Computed values

We ran r²SCAN+rVV10 on K<sub>4</sub>HI<sub>2</sub>Cl (P2/m) and found that its field gradient Vzz (H) is -0.019 ×10²¹ V/m², its field gradient's asymmetry (H) is 0.07, its quadrupole coupling size (H) is 0.0013 MHz, its highest NQR line (H) is 0.001 MHz, its field gradient Vzz (Cl) is -1.51 ×10²¹ V/m² and its field gradient's asymmetry (Cl) is 0.28.
We ran r²SCAN+rVV10 on Fr<sub>2</sub>LiNbSe<sub>4</sub> (Fddd) and found that its energy above hull is 0.0 meV/atom, its density is 4.99 g/cm³ and its formation energy with spin-orbit coupling is -1.310 eV/atom.